DFT results

Crystal & Symmetry & Case & Theory & Result \\
\hline
In2Ga2Se3Te & P3m1 & Si substituting for Ga (next to 1 In and 3 Se), 1 in 8 & PET-OMat-S+D3(BJ) (machine-learned potential) & substitutional energy 1.33 eV \\
BaAu2PbO4 & C2/m & (010) surface, 7.6 Å film & r2SCAN & electron affinity (EA) 4.67 eV \\